DFT results

- Ba5Ru2O10 (P63/mmc): DFT-r2SCAN bulk modulus 89 GPa
- Ca2Rh3O8 (C2/m, #12): DFT-r2SCAN bulk modulus 136 GPa
- Ta4Co2N (Fd-3m, #227): DFT-r2SCAN bulk modulus 261 GPa
- Ba2Sr3Al5Sn (P-6m2, #187): DFT-r2SCAN bulk modulus 36 GPa
- Ca2InSn3 (Cmmm, #65): DFT-r2SCAN bulk modulus 44 GPa
- CoRuAsO6 (P-31c, #163): r2SCAN+U bulk modulus 157 GPa
- Ti3In2Al (P4/mmm, #123): DFT-r2SCAN bulk modulus 108 GPa
- Ba12PtAu6 (R-3): DFT-r2SCAN bulk modulus 21 GPa
- cubic Mn3B7O13I boracite: r2SCAN+U bulk modulus 159 GPa
- Ti4Rh7Si6 (Im-3m, #229): DFT-r2SCAN bulk modulus 208 GPa
- CsK2O (P-1, #2): r2SCAN+rVV10 bulk modulus 6 GPa
- Ti2FeCo3 (R-3m, #166): DFT-r2SCAN bulk modulus 164 GPa
- SrNiIn2 (Cmcm): DFT-r2SCAN bulk modulus 56 GPa
- SmIr2P2 (P4/nmm, #129): DFT-r2SCAN bulk modulus 199 GPa
- Ag2Fe(BO3)2 (P-1, #2): r2SCAN+U bulk modulus 123 GPa
- BaCaPtAl (R3m, #160): r2SCAN+rVV10 bulk modulus 26 GPa
- Pd2AuGe4 (R-3m): DFT-r2SCAN bulk modulus 111 GPa
- Sr3Ir4Zn4 (I-43m, #217): DFT-r2SCAN bulk modulus 93 GPa
- Y3AuO6 (P-1, #2): DFT-r2SCAN bulk modulus 154 GPa
- AgCrHfS4 (Imma, #74): DFT-r2SCAN bulk modulus 82 GPa
- CrPt9Al2 (P4/mmm): DFT-r2SCAN bulk modulus 243 GPa
- La2Rh2Ir3B4 (Fmmm, #69): DFT-r2SCAN bulk modulus 208 GPa
- Gd2Cu2O2SeS (P4mm, #99): DFT-r2SCAN bulk modulus 93 GPa
- ZrSnO4 (C2/c, #15): DFT-r2SCAN bulk modulus 203 GPa
- C22H32N2O5 (P1, #1): r2SCAN+rVV10 bulk modulus 10 GPa
- alpha-GaGeTe: r2SCAN+rVV10 bulk modulus 33 GPa
- LaTi2Rh2 (I4/mmm, #139): DFT-r2SCAN bulk modulus 117 GPa
- V3Cr8Al (P3m1, #156): DFT-r2SCAN bulk modulus 231 GPa
- NiSn4 (P4/mmm, #123): DFT-r2SCAN bulk modulus 69 GPa
- La2AuSi (Amm2, #38): DFT-r2SCAN bulk modulus 64 GPa
- NbCoRu2 (Amm2, #38): DFT-r2SCAN bulk modulus 240 GPa
- C18H18N8Pd (P-1): r2SCAN+rVV10 bulk modulus 14 GPa